Computed values

fluorite-type In2Au, +1.6% uniaxial strain along [111] by HISS (remark: without LO-TO splitting) => ω_max(Γ) 122 cm-1
Sc2ZnAl3 intermetallic in R-3m by r2SCAN (remark: doubtful) => ħω_p,ab 4.365 eV